## Cu₃LiK₄F₁₂ in Im3̄m
DFT (r2SCAN) results
Cu–F nearest-neighbor distance: 1.89 Å
Li–F nearest-neighbor distance: 2.10 Å
K–F nearest-neighbor distance: 2.82 Å

## Au₅Ag₄Mn in P4/mmm
DFT (r2SCAN) results
magnetization M: 0.00 μB per atom

## Sr₂H₂Po in I4/mmm
r²SCAN shifted to the HSE06 gap results
zero-frequency electronic refractive index: 2.39
ε∞: 5.70
index of refraction n for 589 nm light: 2.61
Δn (long-wavelength limit): 0.001
refractive-index anisotropy at 589 nm: 0.033
E_onset (direct absorption, α = 1/μm): 2.66 eV

## AlInYLa in F4̄3m
DFT (r2SCAN) results
La–Al nearest-neighbor distance: 3.28 Å
La–In nearest-neighbor distance: 3.28 Å
Y–In nearest-neighbor distance: 3.28 Å

## NbMnFeSi in F-43m
DFT (r2SCAN) results
distance to the convex hull: 191 meV/atom
cohesive energy of the solid: 5.01 eV per atom
density: 7.89 g cm⁻³

## RbH₃Se₂O₆ in P2₁2₁2₁
DFT (r2SCAN) results
me*[100]: 6.5 m0
electron mass parallel to the b-axis: 8.7 m0
electron effective mass along c: 14 m0

## CuMgS₂O₈ in P2₁/c
r²SCAN+U results
S–O nearest-neighbor distance: 1.46 Å
Cu–O nearest-neighbor distance: 1.91 Å
Mg–O nearest-neighbor distance: 2.01 Å

## PuNiBiO₆ in P3̄1c
r²SCAN+U results
calculated smallest valence-to-conduction band separation at the same k-point: 1.18 eV
calculated SOC-corrected band gap: 0.66 eV

## MgBeS2 in P-4m2
r²SCAN+SOC results
Eg (r2SCAN+SOC): 3.70 eV

## RuAg₂F₆ in P4₂/mnm
DFT (r2SCAN) results
formation enthalpy: -1.67 eV per atom

## Rb₂HAsO₄·2H₂O in P2₁/c
r²SCAN shifted to the HSE06 gap results
zero-frequency electronic refractive index: 1.54
ε∞: 2.38
index of refraction n for 589 nm light: 1.55
Δn (long-wavelength limit): 0.026
refractive-index anisotropy at 589 nm: 0.026
Vd: 64

## CdPd₃ in I4/mmm
DFT (r2SCAN) results
L*: 82
color coordinate a*: 0.00
CIE 1976 b* coordinate: 5
metric chroma C*ab: 5

## CaPd2Bi in Pmmn
DFT (r2SCAN) results
Pd–Bi nearest-neighbor distance: 2.84 Å
Ca–Pd nearest-neighbor distance: 2.88 Å

## Al₆AuSr₂Si₄ in R3̄m
DFT (r2SCAN) results
remark: metallic, and in good metals electrons carry most of the heat
Pugh's ductility index (B/G): 1.60
longitudinal wave velocity: 5.83 km/s
shear sound velocity: 3.40 km/s
vm: 3.77 km/s
Debye temperature: 403 K
κph,min: 0.91 W/(m K)

## Cu₂Mg₃As₃O₁₂ in C2/c
DFT (r2SCAN) results
magnetization M: 0.00 μB per atom

## Sn₂AgPdLa in I4̄m2
DFT (r2SCAN) results
magnitude of e²qQ/h at the Pd site: 13.4 MHz
highest-frequency Pd NQR line: 4.01 MHz
Ag-site Vzz: -0.93 ×10²¹ V/m²
Ag-site field-gradient asymmetry parameter: 0.00
Sn-site Vzz: 9.77 ×10²¹ V/m²
Sn-site field-gradient asymmetry parameter: 0.22

## RhCo₂ScC in P4/mmm
DFT (r2SCAN) results
maximum spin moment within an atomic sphere: 1.26 μ_B
mean spin splitting ⟨ΔEs⟩ of the filled bands (topmost 1 eV): 0.261 eV
mean spin-splitting energy over the first 1 eV of the unoccupied bands: 0.37 eV
largest transport spin polarization: 32 %
energy by which the best altermagnetic configuration is favored over the best non-altermagnetic one: 3.6 meV per magnetic atom

## NaCdBr3 in R-3
r²SCAN+rVV10 shifted to the HSE06 gap results
zero-frequency electronic refractive index: 1.86
ε∞: 3.48
index of refraction n for 589 nm light: 1.91
Δn (long-wavelength limit): 0.011
refractive-index anisotropy at 589 nm: 0.012
Vd: 27

## SnPt₂Sb in Pmma
DFT (r2SCAN) results
intensity reflection coefficient at 450 nm: 54 %
intensity reflection coefficient at 550 nm: 64 %
intensity reflection coefficient at 633 nm: 65 %
intensity reflection coefficient at 650 nm: 65 %

## GaCaTeO₅ in C2/c
DFT (r2SCAN) results
interband ε2 at 0.5 eV: 6.3
interband ε2 at 0.75 eV: 1.4
interband ε2 at 1 eV: 0.60
interband ε2 at 1.25 eV: 0.41
interband ε2 at 1.5 eV: 0.17
interband ε2 at 2 eV: 0.01

## PdRuNiTa in Pmmm
DFT (r2SCAN) results
magnetization: 0.12 T
DOS spin polarization at EF: -50 %

## BaYbAgS3 in C2/m
DFT (r2SCAN) results
density of states at the Fermi level: 0.75 per eV per atom

## Zn₆PtPd₂ in C2/c
DFT (r2SCAN) results
density of states at the Fermi level with spin-orbit coupling: 0.22 per eV per atom

## La3NiPt2Zn3 in P-62m
DFT (r2SCAN) results
intensity reflection coefficient at 450 nm: 48 %
intensity reflection coefficient at 550 nm: 51 %
intensity reflection coefficient at 633 nm: 57 %
intensity reflection coefficient at 650 nm: 58 %